First-principles data

When SrLa2NbO6 (R-3) is calculated with SevenNet-l3i5 (machine-learned potential), the formation energy is -2.97 eV/atom.

When orthorhombic Lu2La2SiGeO (Cmmm) is calculated with SevenNet-l3i5 (machine-learned potential), the formation energy is -1.45 eV/atom.